Within r²SCAN+rVV10, P63/mmc Tc(0001) on C2/c Nb2O5(100) is found to have a shortest distance across the interface of 2.08 Å and an interface dipole (ID) of -0.286 eV.
hexagonal CdSe (10-10) covered by tetragonal MoO2 (100) was studied in r²SCAN+rVV10 with HSE06 band edges (remark: this method failed a lab check: a barrier's change between two metals on one substrate), where its Ec − EF at the interface equals 0.547 eV and its EF − Ev at the interface equals 0.911 eV.
Within r²SCAN+rVV10, orthorhombic CaZrO3 (010) with a cubic Si (110) overlayer is found to have a separation work of 1.55 J/m², a shortest distance across the interface of 1.72 Å and an interface dipole (ID) of 2.34 eV.
Within r²SCAN+rVV10 with HSE06 band edges, the trigonal BaMg2P2 (0001)/rhombohedral NiBr2 (0001) interface is found to have a VBO (BaMg2P2 relative to NiBr2) of 2.06 eV and a CBO (BaMg2P2 relative to NiBr2) of 0.534 eV.
Within r²SCAN+rVV10 with HSE06 band edges, Fm-3m NaCl(100) on P-43m Cu3TaSe4(110), fit 3 is found to have a VBO (NaCl relative to Cu3TaSe4) of -3.55 eV and a CBO (NaCl relative to Cu3TaSe4) of 0.741 eV.
NiGa on Ga2AsSb(001) was studied in r²SCAN with HSE06 band edges (remark: this method failed a lab check: a barrier's change between two contacts on one III–V crystal; this method failed a lab check: a barrier's change between two nitrides or other such compounds on Si or Ge), where its Ec − EF at the interface equals 0.181 eV and its EF − Ev at the interface equals 0.230 eV.
Within r²SCAN+rVV10 with HSE06 band edges, I41/a SrZnF4(101) on Fd-3m Ge(111), fit 3 is found to have a VBO (SrZnF4 relative to Ge) of -4.65 eV and a CBO (SrZnF4 relative to Ge) of 2.34 eV.
Within r²SCAN+rVV10, cubic AlAs (110) with a wurtz-stannite AgCd2GaS4 (100) overlayer is found to have a separation work of 0.783 J/m², a shortest distance across the interface of 2.27 Å and an interface dipole (ID) of 0.151 eV.